Computed values

Formula; System; Theory; Remark; Result
twin boundary in MoP (WC-type, twin plane (42-61)); -; r²SCAN + Landauer transport; "this method missed its lab check on pure metals' clean boundaries; may not be converged"; "resistance-area product 2.85 fΩ m²; mean electron reflectance 63.4 %; G/A (Landauer) 0.2223 ×10¹⁵ S/m²"
a single Cu adatom on Cu(111) with Al in a quarter of its top layer; -; transition-state theory on RPBE with r²SCAN+rVV10's prefactor; "not checked against measurements; the added element's arrangement is assumed; only a scale, as the barrier is under 3 kT"; "Γ_hop per path in the easiest direction at 100 °C 1.5e+11 s⁻¹; Γ_hop per path in the easiest direction at 250 °C 3.2e+11 s⁻¹; Γ_hop per path in the easiest direction at 400 °C 4.8e+11 s⁻¹"
dicobalt hexacarbonyl tert-butylacetylene adsorbed on bare α-quartz SiO2(0001), closed by siloxane bridges; coverage 0.70 per nm², intact; r²SCAN+rVV10; not checked against measurements; binding energy to the surface (negative if bound) -0.72 eV
amorphous InGaZnO4 of low density (5.24 g/cm³); O atom (bonded to 1 In and 2 Ga at 1.86 to 2.24 Å), defect-free, quenched sample 2; LAK on r²SCAN geometries; "such values missed their lab check; a learned potential made the glass"; C_Q(¹⁷O) 3.78 MHz
elementary step CHCHCHCHCCHC* + * → CCHCHCHCCHC* + H* on Ru(10-11); -; rev-vdW-DF2; not checked against measurements; reaction energy at infinite separation of the adsorbed species -0.68 eV
interstitial B in a stack of amorphous Al2O3 between Mo(110) electrodes with 6.2 more O per nm²; 1.2 Å from the electrode's outer plane at interface 1, 8.9×10¹³ per cm²; hybrid DFT (HSE06); "one site in one model; not checked against measurements"; formation energy at the electrode's Fermi level (against α-rhombohedral B) -0.22 eV
monoclinic HfO2; C in an interstitial position, in its lowest form at each charge; hybrid DFT (HSE06); "the supercell may bias an open shell's anisotropy; not checked against measurements"; "CTL (+2/+1) referenced to the valence band edge, cell volume changed hydrostatically by -1.5% 3.538 eV; CTL (+2/+1) referenced to the valence band edge, cell volume changed hydrostatically by +1.5% 3.618 eV; ε(+2/+1) − E_VBM at -2% biaxial (001) strain 3.602 eV; ε(+2/+1) − E_VBM at +2% biaxial (001) strain 3.611 eV; (+2/+1) charge transition level above the VBM at -1% strain under uniaxial stress along [100] 3.581 eV; (+2/+1) charge transition level above the VBM at +1% strain under uniaxial stress along [100] 3.558 eV"
gas-phase reaction Sn(acnac)2 → Sn(acnac) + acnac; acnac: 4-methylamino-3-penten-2-onato; PBE0-D3(BJ); -; "interatomic distance from tin to the nitrogen atom of the leaving ligand in the reactant 2.227 angstrom; interatomic distance from tin to the oxygen atom of the leaving ligand in the reactant 2.263 angstrom; total bond order to the leaving ligand (Wiberg-Mayer analysis) 0.90; Bader fragment charge of the leaving ligand before dissociation -0.68 e; electronic bond dissociation energy without fragment relaxation 390 kJ mol⁻¹"